First-principles data

| formula | space group | case | method | remark | isotropic part of the ¹¹⁵In hyperfine interaction [MHz] | anisotropic ¹¹⁵In hyperfine interaction constant b (A∥ = a + 2b) [MHz] |
|---|---|---|---|---|---|---|
| InGaZnO4 | P2/m | interstitial O, Ga and Zn ordered in rows, charge +1, spin 1/2, about Cs symmetry, nucleus: In with 6 O at 2.12 to 2.31 Å, 2.31 Å from the atom with the most spin | DFT-HSE06 | the state is in doubt; the isotropic part lacks core polarization | -17.1 | -0.63 |